Computed values

With rev-vdW-DF2, we obtain for K$_{4}$ZnAsP (space group No. 160) a mixing energy relative to K$_{4}$ZnAs$_{2}$ and K$_{4}$ZnP$_{2}$ in the R$\bar{3}$m structure of 2.801 meV/atom.